compound & system & method & remark & result \\
\hline
3-layer MoS$_2$ nanosheet with AbA BaB AbA interlayer registry & stacking order: bottom → top, anions: uppercase & optB86b-vdW & not checked against measurements; this method probably binds layers somewhat too strongly & E$_b$ per interface 25.30 meV/Å² \\
AbbA/CaaC/BccB/CbbC-stacked 4-layer GaS & stacking order: bottom → top, anions: uppercase & optB86b-vdW & not checked against measurements; this method probably binds layers somewhat too strongly & E$_b$ per interface 19.23 meV/Å² \\
a 5-layer stack of BN in Ab Bc Cb Ac Ca stacking & sites lettered from the bottom, anions in capitals & optB86b-vdW & not checked against measurements; this method probably binds layers somewhat too strongly & E$_b$ per interface 25.43 meV/Å² \\
bilayer of GaSe-type Ga2SeTe (Se-Ga-Ga-Te from the bottom) on GaSe-type Ga2SeTe (Te-Ga-Ga-Se from the bottom) sliding from AbbA BaaB to AbbA CbbC stacking & stacking order: bottom → top, anions: uppercase & rev-vdW-DF2 & not checked against measurements; sensitive to the choice of valence shells & interlayer binding energy (in AbbA CbbC stacking) 15.94 meV/Å²; interlayer sliding barrier from the AbbA CbbC stacking 26.32 meV per unit cell; sliding barrier per area (out of AbbA CbbC stacking) 1.952 meV/Å²; interlayer sliding barrier for sliding away from AbbA BaaB stacking 12.23 meV per unit cell; peak interlayer shear stress (out of AbbA CbbC stacking) 413 MPa \\
stack of α-In2Se3 (fourfold side down), α-In2Se3 (fourfold side down) and α-In2Se3 (fourfold side up) (bottom to top) in AbBcA BcCaB CbAaC stacking & stacking order: bottom → top, anions: uppercase & optB86b-vdW & not checked against measurements; rough, as the gap is nearly or fully closed; sensitive to the choice of valence shells & E$_b$ per interface 20.28 meV/Å² \\
a 5-layer stack of WSe2 in AbA CaC AbA CaC AcA stacking & sites lettered from the bottom, anions in capitals & optB86b-vdW & not checked against measurements; sensitive to the choice of valence shells & E$_b$ per interface 24.98 meV/Å² \\